Computed values

DD-PBE0 predicts that an O vacancy in amorphous InGaZnO4 of low density (5.53 g/cm³) (168-atom sample no. 6, Fermi level at the conduction band minimum, against ½O2) (remark: a learned potential made the glass; not checked against measurements; corrected for the glass's own relaxation) has a formation energy at the most stable site (charge +2) of 3.41 eV.